formula  space group  system  functional  remark  result
YScCu<sub>2</sub>O<sub>4</sub>  P-3m1, no. 164  (11-20) face, slab thickness = 8.4 Å  optPBE-vdW  -  VBM depth below vacuum 4.2 eV
Hf<sub>2</sub>ZrTiSe<sub>8</sub>  P1, no. 1  neutral vacancy on the Se sublattice (VSe) (site 8 of 8), 24-atom supercell  r²SCAN+D3(BJ)  -  average outward movement of the atoms coordinating the defect site 0.255 angstrom; maximum change in position of a host atom 0.322 angstrom
Rh<sub>3</sub>Sn  Pm-3m, no. 221  -  r²SCAN+SOC  -  D(E) averaged from about 0.4 eV below to about 0.4 eV above E<sub>F</sub> 0.993 states/eV per atom
Ta<sub>2</sub>CrSe<sub>4</sub>Te<sub>2</sub>  P3m1, no. 156  -  TM  not the ground state; doubtful  D(E) averaged from about 0.4 eV below to about 0.4 eV above E<sub>F</sub> 0.642 states/eV per atom
BaZnIn<sub>4</sub>  Cmcm, no. 63  (110) face, slab thickness = 4.5 Å  HSE06  -  D(E) averaged from about 0.2 eV below to about 0.2 eV above E<sub>F</sub> 0.433 states/eV per atom
TaSiP  -  (100)-oriented film, approximately 8 Å thick, indexed in the ordered unit cell, with W on the outermost Ta sites  HSE06  -  calculated bandgap energy 0.0 eV
LaPtPdIn  R3m, no. 160  (11-20) face, slab thickness = 9.2 Å  PBEsol  -  surface energy per unit area 1.2 J/m^2
Ti<sub>2</sub>RhPtCu<sub>2</sub>Al<sub>2</sub>  P-4m2, no. 115  neutral vacancy on the Cu sublattice (VCu) (site 1 of 2), 32-atom supercell  HSE06  -  D(E) averaged from about 0.4 eV below to about 0.4 eV above E<sub>F</sub> 0.472 states/eV per atom
VMo<sub>2</sub>  I4/mmm, no. 139  neutral vacancy on the Mo sublattice (v<sub>Mo</sub>), 27-atom supercell  BEEF-vdW  -  D(E) averaged from about 0.4 eV below to about 0.4 eV above E<sub>F</sub> 0.792 states/eV per atom
Fr<sub>2</sub>TlTaO<sub>4</sub>  Imm2, no. 44  substitutional S on the O site (SO) (5-fold site), S doping level: 25%  TASK  -  calculated largest energy gap near the Fermi level 4.719 eV; calculated E<sub>gap</sub> (HOMO-LUMO) 4.719 eV
Mo<sub>2</sub>TaNb<sub>3</sub>Al<sub>2</sub>C<sub>6</sub>  Pm, no. 6  -  PBEsol  -  ΔE<sub>f</sub> -0.2 eV atom⁻¹
Pd<sub>3</sub>Ni  I4/mmm, no. 139  (100) face, slab thickness = 7.6 Å  MS1  -  net magnetic moment μ 0.5 Bohr magnetons per atom